Simulation summary

crystal  space group  case  functional  remark  result
reconstruction of the F-bearing fluorinated (101̄0) face of hexagonal wurtzite ZnO, after HF adsorption (3.0 molecules nm⁻²)  -  1.34 nm² cell  r²SCAN+rVV10  a rebuilt layer, which a real surface needn't reach  vacuum-level shift ΔE_vac from the unmodified surface, with the slab-interior potential as reference -0.58 eV
first intermediate in the aqueous cleavage of the Si-Si bond of SiH2-Si on an edge of a ten-atom cage cut from silicon and capped with H, as on a (100) face (a cluster model of silicon) by OH⁻ with N(CH3)4⁺  -  3 further explicit waters, etchant at 1 mol/L, its parts already together, associative path; at this point: adduct  ωB97M-V/SMD//B3LYP-D4  -  Wiberg bond index of the Si–Si bond to the leaving group 0.43; intrinsic atomic orbital partial charge on the central silicon atom 0.70 e; leaving-silicon IAO charge -0.27 e; Wiberg bond index (WBI) for the new Si-O bond 0.52
interstitial O at the Σ3 (112)[1-10] symmetric tilt grain boundary in L12 Al3Sc  -  0.61 solute atoms per nm²  LAK + Landauer transport  the same calculation in r2SCAN missed its lab check on pure metals' clean boundaries; may not be converged  increase in resistance-area product over the clean boundary -0.010 fΩ m²; area-normalized resistance 1.77 fΩ m²; average probability of electron reflection 49.8 %; Landauer G/A 0.2816 ×10¹⁵ S/m²
isolated Ru atom on Pt(111) precovered with 1/4 monolayer of S  -  -  DFT-PBEsol  the same calculation in r2SCAN+rVV10 missed its lab check on metal adatoms; the added element's arrangement is assumed  adatom adsorption energy, E_ads = E(slab+atom) − E(slab) − E(atom) -5.287 eV
pristine GaAs(110)  -  S atom (in F3S, which has no bond to the surface; bonded to 3 F) of reacted SF6 (split into F3S (with no bond to the surface) and 3 × F (on Ga)), coverage 0.74 per nm²  r²SCAN on r²SCAN+rVV10 geometries  other products may be lower  atoms-in-molecules (AIM) charge on S in the ground state 2.65 e
NiSi  Pnma  Oᵢ center, another low site, O next to 2 Si and 1 Ni, 1.32 Å from the nearest ideal Si site  PBEsol on rescaled r²SCAN geometries  not checked against measurements  relative energy E_rel with respect to the site most favoured by r2SCAN (O with 1 Si and 3 Ni neighbours, no zero-point correction) 0.09 eV
NH₃-mediated Si–N bond hydrolysis in Si(CH₃)(NH₂)₂–NHSiH₃ (SiCN cluster model) in water  -  3 further explicit waters, etchant at 1 mol/L, associative path  PBE0-D3(BJ)/SMD//B3LYP-D4  this method missed its lab check; in ωB97M-V/SMD it lies below a neighboring minimum, so is no barrier from that side  Gibbs free energy of the first transition state (Si-O bond formation and H transfer) relative to the separated reactants at 25 °C 68.6 kJ/mol; relative Gibbs energy of TS2 (hydrogen transfer, 25 °C, separated reactants as zero) 67.6 kJ/mol; free energy of the third activated complex (H transfer) relative to the sum of the individual reactant free energies at 25 °C 39.2 kJ/mol; ΔG‡ of TS4 (H transfer) measured from the separated reactants at 25 °C 33.9 kJ/mol; ΔG(TS5, Si-N breaking) at 25 °C relative to separated reactants 24.7 kJ/mol
a-In–Ga–Zn–O with cation ratio In:Ga:Zn = 2:1:3  -  Ga atom (bonded to 4 O; 2.71 Å from the defect) at interstitial H (charge -1; as H on metal; nearest metals In at 1.9 Å, In at 2.5 Å, In at 2.5 Å, Zn at 2.5 Å and Ga at 2.7 Å)  DFT (r2SCAN)  such values missed their lab check; a learned potential made the glass; usually not the lowest form at this charge  ⁷¹Ga quadrupolar coupling constant C_Q 17.0 MHz; η (EFG) 0.73
substitutional In on the P site near the In-terminated InP(001) surface covered with Al₂O₃  -  4.7 Å into the InP from interface 2, the lower cation-terminated (001) face of InP against Al2O3, at a site bonded to 4 In  HISS  one site in one model; the same calculation in HSE06 missed its lab check  effective electron correlation energy, U_eff, of the defect in charge state +1 -0.11 eV; effective electron correlation energy, U_eff, of the defect in charge state 0 0.46 eV; effective electron correlation energy, U_eff, of the defect in charge state -1 0.50 eV
a-In–Ga–Zn–O with cation ratio In:Ga:Zn = 4:2:3  -  metal atom (of those within 4 Å) whose 1s level changes most at interstitial H (charge +1)  DFT (r2SCAN)  such values missed their lab check, which had only other elements; a learned potential made the glass; some sites aren't minima in HSE06; some sites include a lasting rearrangement of the glass  average absolute ¹¹⁵In quadrupole coupling constant C_Q over 10 sites occupied by In 196 MHz; ¹¹⁵In quadrupole coupling e²qQ/h (C_Q), smallest magnitude among 10 sites occupied by In 40 MHz; largest ¹¹⁵In NMR quadrupolar coupling magnitude C_Q among 10 sites where the atom in question is indium 346 MHz; 1σ width of the distribution of indium-115 quadrupolar coupling (C_Q) magnitudes over 10 In sites 84 MHz; ¹¹⁵In NMR quadrupolar coupling magnitude abs(C_Q), averaged over the 6 sites with 5 In–O bonds each 200 MHz
short-circuited TiN(111)/Pca2_1-HfO₂(001)/TiN(111) heterostructure with each electrode terminated by its Ti plane  -  8 cation planes thick, rock-salt TiN strained to fit the film, abrupt single-domain model, polarization counted from cubic fluorite, with 1 O added for each outermost cation at its top interface, polarized away from the top interface  HSE06 band edges on the r²SCAN+rVV10 line-up  this method missed its lab check  electron barrier height for polarization directed away from the interface 1.97 eV; Schottky barrier for electrons Φ_Bn (P toward the contact) 1.73 eV; hole Schottky barrier height with polarization pointing away from the interface 4.16 eV; φ_Bp at the interface where P points from the film into the electrode 4.40 eV
initially bare Ag(111), after adsorbing 3.5 H per nm²  -  removal of one surface atom as AgH(g), 0.86 nm² cell  r²SCAN+rVV10  not checked against measurements; an upper bound  ΔE_rem (minimum over sites found, any ligands supplied by the surface) 3.56 eV